Computed values

Formula, Space group, Method, Result
lithium indium protactinium chloride LiInPaCl6, P-31c, r2SCAN+rVV10, ΔE to next VB (same spin) 0.00 eV; E_VBM − E_VBM(opposite spin) 1.31 eV
lithium cobalt titanium selenide LiCoTiSe3, P2_1/m, r2SCAN, ΔE to next VB (same spin) 0.04 eV
gadolinium zirconium oxide Gd2ZrO5, Cmcm, r2SCAN, ΔE to next VB (same spin) 0.22 eV
aluminum vanadium bromide Al2VBr8, C2/c, r2SCAN+U+rVV10, ΔE to next VB (same spin) 0.02 eV
KMnS2O8, C2/m, r2SCAN+U, ΔE to next VB (same spin) 0.41 eV
chromium fluoride CrF3, Fd-3m, r2SCAN+U, ΔE to next VB (same spin) 0.00 eV
cesium sodium gadolinium antimonide Cs2NaGdSb2, Ibam, r2SCAN+rVV10, ΔE to next VB (same spin) 0.14 eV
strontium manganese tin selenide Sr2MnSnSe5, Cmc2_1, r2SCAN+rVV10, ΔE to next VB (same spin) 0.00 eV